Computed values

r2SCAN gives rhombohedral CdO$_3$Sn (R$\bar{3}$, rhombohedral) (ordered, space group R$\bar{3}$, 62% unlike pairs) a configurational energy relative to the ordered R$\bar{3}$ structure containing 25% unlike pairs of 141.3 meV per atom.

SCAN+rVV10 gives rhombohedral MgO$_3$Ti (R32, rhombohedral) (ordered, space group R32, 75% unlike pairs) (remark: doubtful: it includes the strain energy of another functional's geometry) a configurational energy relative to the ordered R$\bar{3}$ structure containing 25% unlike pairs of 50.91 meV per atom.